Computed values

binary-encounter-Bethe (BEB) theory on Hartree-Fock orbitals with an ωB97M-V threshold run on gaseous CoCp(NH3), name: ammine(cyclopentadienyl)cobalt (remark: not checked against measurements) finished: k_iz (Maxwellian, T_e = 2 eV) = 1.6e-15 m³/s, k_iz (Maxwellian, T_e = 3 eV) = 7.5e-15 m³/s